First-principles data

| compound | system | functional | remark | V_built-in (top-electrode minus bottom-electrode electron barrier, zero electric displacement) [V] |
|---|---|---|---|---|
| a shorted capacitor of wurtzite Al0.67Sc0.33N (0001) between Pt(111) electrodes | 8 cation planes thick, ordered alloy with zigzag chains of the rarer cation, fcc Pt strained to fit the film, abrupt single-domain model, with Hf in place of all the outermost cations at its top interface | RPBE on r2SCAN+rVV10 geometries | not checked against measurements; such voltages were far off in lab checks, mostly with the wrong sign | -0.01 |